Computed values

Crystal & Space group & Case & Theory & Remark & Result \\
\hline
monoclinic ZrTiGe2Si2(100) & C2, no. 5 & 8.7 Å thick & PBEsol & - & surface energy σ 1.67 J m-2 \\
orthorhombic ordered Hf0.5Zr0.5Si2(100) & Pmma, no. 51 & 7.3 Å thick & PBE & - & mean density of states in a window of roughly ±0.2 eV centred on EF 0.413 states/eV per atom \\
orthorhombic CdZn2S2Se(100) & Imm2, no. 44 & 6.0 Å thick & SevenNet-0 (machine-learned potential) & - & surface energy σ 0.37 J m-2 \\
tetragonal CoCuAl2 & P4/mmm, no. 123 & - & PBEsol & - & lattice constant a 2.858 angstrom; c-axis length 5.906 angstrom; theoretical density 6.074 g/cm3; avg. NN distance rNN 2.477 angstrom; closest atom–atom distance 2.451 angstrom \\
Nb2CSn MAX phase & P63/mmc, no. 194 & - & LDA & - & mean density of states in a window of roughly ±0.4 eV centred on EF 0.485 states/eV per atom \\
cubic Cd4SO3 & Pm-3m, no. 221 & - & LDA & doubtful & mean density of states in a window of roughly ±0.4 eV centred on EF 0.026 states/eV per atom \\
monoclinic Ga3Sb2As & Cm, no. 8 & - & AM05 & - & computed bandgap 0.00 eV \\
tungsten (W) & - & Fe at a substitutional site (Fe(W)), 1 out of 32 & SCAN & doubtful: it includes the strain energy of another functional's geometry & energy of substitution 0.65 eV \\
K2Mg2SbAs & C2/c & Se substituting for As, 1 in 4 & PBEsol & doubtful & energy of substitution -0.11 eV \\
Sb3In2 & P-3m1 & - & PBE & - & mean density of states in a window of roughly ±0.2 eV centred on EF 0.472 states/eV per atom \\
Ta2O5 & Cmmm & N substituting for O (site 3 of 3), 10% N & PBE & - & total magnetization of the cell 1 μB; maximum atom-resolved spin moment 0.737 μB \\
tetragonal Fe2PtNi & P4/mmm, no. 123 & - & PET-OMat-S (machine-learned potential) & - & elastic constant C44 117.7 GPa; VRH Poisson's ratio 0.279 \\
tetragonal ordered Sc0.5In0.5N(110) & P4/mmm, no. 123 & 11.4 Å thick & PBEsol & - & valence band maximum below the vacuum level 3.85 eV \\
triclinic ordered Zr0.25Ti0.75O2 & P1, no. 1 & neutral Li interstitial (Li(i)), 24 atoms/cell & TPSS & - & total magnetization of the cell 1 μB; maximum atom-resolved spin moment 0.287 μB \\
orthorhombic PdPtSn8(100) & C222, no. 21 & 6.4 Å thick & PBE & doubtful: it includes the strain energy of another functional's geometry & surface energy σ 0.49 J m-2 \\
rhombohedral RbScO2(11-20) & R-3m, no. 166 & 9.6 Å thick & PBE & - & electron affinity (EA) 0.98 eV \\
orthorhombic Au2PbP2 & Cmcm, no. 63 & neutral Au vacancy (V(Au)) (2-fold site), 30-site supercell, all Δμ = 0 relative to the elemental phases & LDA & doubtful: it includes the strain energy of another functional's geometry & ΔEf 1.14 eV \\
orthorhombic CoFe(010) & Cmmm, no. 65 & 16.1 Å thick & EAM (force field) & - & surface energy σ 1.77 J m-2 \\
orthorhombic TaMoS4 & Pmmn, no. 59 & - & LDA & without LO-TO splitting & highest optical phonon frequency at Γ 423 cm-1 \\
triclinic Ge6STe5 & P1, no. 1 & In substitutional on Ge (In(Ge)) (site 1 of 6), 1 out of 12 & PBEsol & - & lattice constant a 4.142 angstrom; unit-cell parameter b 7.231 angstrom; c-axis length 10.96 angstrom; mean dopant–neighbour distance over the 6 closest atoms 3.006 angstrom; relative change in mean atomic volume 0.200 % \\
monoclinic Hf2GeSi3N8 & Pm, no. 6 & - & PBEsol & doubtful: the cell and its end members may not have kept one structure & excess enthalpy over a mechanical mixture of Pm Ge3Si3N8 and Pm Hf3Si3N8 -10.20 meV per atom \\
rhombohedral RuIr & R-3m, no. 166 & - & PET-OMAD-S (machine-learned potential) & - & atomic volume 13.7 Å³/atom \\
rhombohedral germanium telluride(11-20) & - & 16.9 Å thick & r2SCAN & doubtful: it includes the strain energy of another functional's geometry & surface energy σ 0.30 J m-2 \\
rhombohedral germanium (Ge) & R-3m, no. 166 & ε_biaxial = +1.6%, strain plane (111) & HSE06 & - & computed HOMO-LUMO gap 0.196 eV \\